{"compound": "amorphous SiO2 surface with an OH density of 4.1 nm⁻²", "system": "reaction O-H* + MoF6 → O-MoF5* + HF at a full inhibitor layer of butylphosphonic acid (bound by BuPO3H2 + OH* → PC4H10O3* + H2O; 3.4 per nm²), less one molecule per cell,, 1.45 nm² surface unit cell", "method": "r2SCAN+rVV10", "remark": "not checked against measurements; one patch of a glass that a learned potential made; the slab has a lower form", "reaction energy (from the separated reactants to the adsorbed products) [eV]": -0.09}
{"compound": "tetragonal WSi2 (tungsten silicide)", "space_group": "I4/mmm", "system": "V substituting for W at the (110) stacking fault, one half-crystal displaced by 1/4[1-11] relative to the other", "method": "r2SCAN", "Bader charge of V (on the site nearest the fault plane) [e]": 0.85, "distance from V to its nearest atom (on the site nearest the fault plane) [Å]": 2.538, "Bader charge of V (far from the fault) [e]": 0.84, "distance from V to its nearest atom (far from the fault) [Å]": 2.562, "relaxation volume (far from the fault) [Å³]": -2.4}
{"compound": "neutral loss of CO on electron ionization of gaseous Ni(CO)2 (products: Ni(CO)⁺ + CO + 2 e⁻)", "method": "ωB97M-V//ωB97X-D3(BJ)", "remark": "not checked against measurements; unsure, as CCSD(T) disagrees", "thermochemical threshold energy at 0 K [eV]": 8.81}
{"compound": "amorphous InGaZnO_x (In/Ga/Zn molar ratio 4/1/1)", "system": "In atom (bonded to 6 O at 2.11 to 2.32 Å), defect-free, melt-quenched sample 4", "method": "r2SCAN with semicore states", "remark": "such values missed their lab check, which had only other elements; a learned potential made the glass", "quadrupole coupling C_Q of ¹¹⁵In [MHz]": -246}